{"formula": "Y diffusion along the (10-12)[1-210] symmetric tilt grain boundary in hcp Ru", "xc": "DFT-PBEsol", "remark": "the same calculation in r2SCAN missed its lab check", "diffusion barrier of the Y_RuV_Ru pair along [1-210] [eV]": 2.68, "diffusion barrier of the Y_RuV_Ru pair along [10-1-1] [eV]": 4.09}